DFT results

r²SCAN predicts that diffusion of the interstitial C along the coincidence interface of C54 TiSi2(001) with N-terminated wurtzite AlN(000-1) (matched at 4:9 surface cells, rotated by 0.1°, AlN strained by 2.5% and 1.9%, with a the shortest axis and c the longest) (remark: this method missed its lab check; an idealized interface) has an E$_{seg}$ relative to the same defect in bulk TiSi$_2$ (negative = bound) of -2.37 eV.